Calculated properties

compound & space group & case & functional & remark & result \\
\hline
hexagonal SrTa4O11(10-12)/cubic ScN(100) stack & - & - & r2SCAN+rVV10 & - & work of separation 1.21 J/m²; shortest distance across 2.03 Å; interface dipole 0.81 eV \\
tetragonal Ba5 Sb1 & No. 123 & - & DFT-r2SCAN & - & volume 58.9 Å³/atom \\
tetragonal Hf2 N2 O1 & No. 139 & oxygen-on-nitrogen antisite, in the growth that favours it most & r2SCAN with HSE06 band edges & further charges may be stable & formation energy with Fermi level at valence band top (charge +1) -1.49 eV; formation energy with Fermi level at valence band top (charge 0) 1.50 eV \\
Ba2BiSbSe5 & Cmc21 & 121Sb Mössbauer spectrum & r2SCAN+rVV10 & - & field gradient's asymmetry (Sb) 0.08 \\
hexagonal MoTe2(0001)/cubic C(100) stack & - & - & r2SCAN+rVV10 with HSE06 band edges & - & valence offset (film less substrate) 0.79 eV; conduction offset (film less substrate) -3.33 eV \\
Li4NiSbO6 & C2 & - & r2SCAN+U & - & hole mass (at 8° from [10−1]) 10 m_e; hole mass (at 8° from [101]) 13 m_e; hole mass (along b) 23 m_e \\
monoclinic Fr5 Ir1 O6 & No. 12 & - & DFT-r2SCAN & - & states at Fermi level with spin-orbit coupling 0.32 per eV per atom \\
orthorhombic Ac1 H5 Os1 & No. 63 & - & DFT-r2SCAN & - & field gradient Vzz (Os) 47.4 ×10²¹ V/m²; field gradient's asymmetry (Os) 0.06; quadrupole coupling size (Os) 985 MHz; highest NQR line (Os) 493 MHz \\
CaCuAu & C2/m & - & DFT-r2SCAN & - & field gradient Vzz (Au) 13.6 ×10²¹ V/m²; field gradient's asymmetry (Au) 0.25; quadrupole coupling size (Au) 180 MHz; highest NQR line (Au) 91.0 MHz \\
triclinic Bi1 F9 Xe1 & No. 2 & - & r2SCAN+rVV10 shifted to the HSE06 gap & - & onset of direct absorption at 10 per μm 4.41 eV \\
tetragonal Hf2 Pt4 Sb4 Zr1 & No. 121 & carbon incorporated on the antimony sublattice, site 4e at 0 0 0.27 & DD-RSH-CAM & - & transition level above valence band (+1/0) 0.23 eV; transition level below conduction band (+1/0) 1.06 eV; transition level above valence band (0/-1) 0.58 eV; transition level below conduction band (0/-1) 0.71 eV \\
Ag2SnTe3 & Cmc21 & - & r2SCAN+rVV10 & - & rms displacement along one axis at 298 K (Ag) 0.204 Å; rms displacement along one axis at 298 K (Sn) 0.132 Å; rms displacement along one axis at 298 K (Te) 0.154 Å \\